Computed values

## Ni2AuAl [P4/mmm]
r²SCAN results
Fermi-level density of states g(E$_F$) in the presence of SOC: 0.51 per eV per atom

## C1 Ga1 Hf2 [R3m]
r²SCAN results
calculated energy gap: 0.00 eV

## TiNiRhSn [F-43m]
r²SCAN results
absorption cross section per unit volume of a small sphere in water from 400 to 700 nm: 9.1 μm²/μm³
absorption cross section per unit volume of a small sphere in water from 700 to 1350 nm: 5.4 μm²/μm³

## Ba1 Pb1 Sn1 [P3m1]
r2SCAN+SOC results
r²SCAN energy gap with spin-orbit interaction: 0.00 eV